tetragonal Al1 V3 [P4/mmm] by DFT-r2SCAN -> V 3d orbital occupancy per atom 4.0, V 3d-band center vs. E<sub>F</sub> (occupied states) -1.88 eV, Al 3p orbital occupancy per atom 2.6, Al 3p-band center vs. E<sub>F</sub> (occupied states) -3.09 eV
rhombohedral In4 Mg1 Se8 Sn1 [R3m] by r2SCAN+rVV10 -> In 5s orbital occupancy per atom 1.0, In 5s-band center vs. E<sub>F</sub> (occupied states) -6.96 eV, In 5p orbital occupancy per atom 1.6, Sn 5s orbital occupancy per atom 1.8, Sn 5s-band center vs. E<sub>F</sub> (occupied states) -5.76 eV, Sn 5p orbital occupancy per atom 1.8
monoclinic Mo3 V2 W2 [C2/m] by DFT-r2SCAN -> V 3d orbital occupancy per atom 3.9, V 3d-band center vs. E<sub>F</sub> (occupied states) -1.72 eV, W 5d orbital occupancy per atom 4.9, W 5d-band center vs. E<sub>F</sub> (occupied states) -2.59 eV, Mo 4d orbital occupancy per atom 5.2, Mo 4d-band center vs. E<sub>F</sub> (occupied states) -2.72 eV
monoclinic bismuth titanate [Cc] by DFT-r2SCAN -> Bi 6s orbital occupancy per atom 1.8, band center ε_6s − E<sub>VBM</sub> of occupied Bi states -8.17 eV, Bi 6p orbital occupancy per atom 1.3, band center ε_6p − E<sub>VBM</sub> of occupied Bi states -3.76 eV, Ti 3d orbital occupancy per atom 2.0, band center ε_3d − E<sub>VBM</sub> of occupied Ti states -3.25 eV